First-principles data

trirutile NiSb2O6, neutral O vacancy by r2SCAN → net magnetic moment of the vacancy supercell relative to the pristine supercell 0.00 μ_B
Ti3TaN4 (Pm-3m, No. 221), neutral N vacancy by r2SCAN → net magnetic moment of the vacancy supercell relative to the pristine supercell 0.00 μ_B
AgZn2InTe4 (I-4), neutral Zn vacancy by r2SCAN+rVV10 → net magnetic moment of the vacancy supercell relative to the pristine supercell 0.00 μ_B
AuBr3 (P21/c), neutral Br vacancy by r2SCAN+rVV10 → net magnetic moment of the vacancy supercell relative to the pristine supercell 1 μ_B
Mg3HgSe4 (P-43m), neutral Hg vacancy by r2SCAN+rVV10 → net magnetic moment of the vacancy supercell relative to the pristine supercell 2 μ_B
ordered Hg0.2Cd0.8S (I-4, No. 82), neutral S vacancy by r2SCAN+rVV10 → net magnetic moment of the vacancy supercell relative to the pristine supercell 0.00 μ_B
Ag2ZnSiTe2Se2 (C2, No. 5), neutral Zn vacancy by r2SCAN+rVV10 → net magnetic moment of the vacancy supercell relative to the pristine supercell 0.00 μ_B
Ag2HgSnTe4 (I-42m, No. 121), neutral Sn vacancy by r2SCAN+rVV10 → net magnetic moment of the vacancy supercell relative to the pristine supercell 0.00 μ_B
Cu2Mo3Se4 (P-1, No. 2), neutral Cu vacancy by r2SCAN → net magnetic moment of the vacancy supercell relative to the pristine supercell 0.00 μ_B
MgScAlO4 (R3m), neutral O vacancy by HSE06 → net magnetic moment of the vacancy supercell relative to the pristine supercell 0.00 μ_B
BaCu2Te2 (Pnma, No. 62), neutral Te vacancy by r2SCAN+rVV10 → net magnetic moment of the vacancy supercell relative to the pristine supercell 0.00 μ_B
Cs2Bi4Se7 (P21/m, No. 11), neutral Se vacancy by r2SCAN+rVV10 → net magnetic moment of the vacancy supercell relative to the pristine supercell 0.00 μ_B